Q: What does transition-state theory on RPBE with PBEsol's prefactor give for a single Ru adatom at an A step (with a square microfacet), with Sn in every third site of its edge, of Ru(0001) (remark: the same calculation in r2SCAN+rVV10 missed its lab check on barriers; the adatom is metastable, as it's lower once it enters or rearranges the surface; functionals disagree on its spin; the added element's arrangement is assumed)?
A: The jump rate per path over the step edge to the lower terrace at 25 °C is 0.029 s⁻¹, the jump rate per path over the step edge to the lower terrace at 100 °C is 21 s⁻¹, the jump rate per path over the step edge to the lower terrace at 250 °C is 37000 s⁻¹ and the jump rate per path over the step edge to the lower terrace at 400 °C is 2.3e+06 s⁻¹.